r2SCAN with HSE06 band edges gives Ge on Cu's site in AgCuGeSe3 (Cc) (remark: further charges may be stable) a donor level (0/+1) above E$_{v}$ of 0.44 eV and a donor level (0/+1) below E$_{c}$ of 0.01 eV.